Simulation summary

glassy InGaZnO4, H atom (neighbours Zn at 1.78 Å (which has 3 O), In at 1.83 Å (4 O), In at 2.32 Å (5 O); nearest O at 2.67 and 2.67 Å) at an O vacancy holding two H (charge +2; as one H on metal and a hydroxyl; the missing O was bonded to 3 In and 1 Zn; nearest metals In at 1.8 Å, Zn at 2.0 Å, In at 2.4 Å, In at 2.6 Å and Ga at 3.5 Å) by LAK on r²SCAN geometries (remark: such values missed their lab check, which had only other elements; a learned potential made the glass; includes a lasting rearrangement of the glass) → electric quadrupole coupling constant C_Q of the ²H nucleus 0.049 MHz, quadrupolar asymmetry parameter η_Q 0.77
half-Heusler MgCuSn by RPBE → a-axis lattice constant 6.316 Å; vs experimental value: a = 6.262 Å (MgAgAs type)
4H-silicon carbide, (V_Si–O_i) defect complex, 4H polytype, charge -1, spin 1/2, on the hexagonal site of Si, about Cs symmetry, nucleus: Si with 4 C at 1.82 to 1.89 Å, 1.82 Å from the atom with the most spin, mean of 2 alike by HSE06 (remark: the isotropic part lacks core polarization) → ²⁹Si isotropic hyperfine coupling constant 32.2 MHz, anisotropic part b of the silicon-29 hyperfine interaction (where A∥ = a + 2b) 0.77 MHz
α-alumina (R-3c), (Ge_Al–H_i) defect complex, charge +1, spin 1/2, about C1 symmetry, nucleus: O with 1 H at 0.99 Å and 3 Al at 1.90 to 2.08 Å, 2.45 Å from the atom with the most spin by DD-PBE0 on HSE06 geometries (remark: this charge is never the stable one) → ¹⁷O hyperfine coupling (A_xx + A_yy + A_zz)/3 -87.5 MHz, A_dip(¹⁷O) (A∥ = A_iso + 2A_dip) -3.21 MHz, ¹⁷O quadrupole coupling constant -4.88 MHz, Voronoi spin population of the atom 0.045 electrons